Calculated properties

r2SCAN run on RuAgO3 (Fd-3m, No. 227) finished: density of states within about 0.4 eV of the Fermi energy = 0.710 states/eV per atom